Calculated properties

WCrPd4 [P4/mmm] | PBEsol+SOC (remark: not the ground state; doubtful) | density of states within about 0.2 eV of the Fermi level: 0.959 states/eV per atom
hexagonal Y2AlBN4 [P-6m2], in the unit cell of In2AlBN4 | HSE06 hybrid DFT | density of states within about 0.2 eV of the Fermi level: 0.311 states/eV per atom
NbTiMoS6 [P3m1], +2% biaxial strain in the (0001) plane | r2SCAN+D3(BJ) (remark: doubtful: the average over energy may be far from the value at the Fermi level itself, and can even change the other way) | density of states within about 0.2 eV of the Fermi level: 0.486 states/eV per atom
NbW8 [I4/mmm] | vdW-DF-cx | density of states within about 0.2 eV of the Fermi level: 0.413 states/eV per atom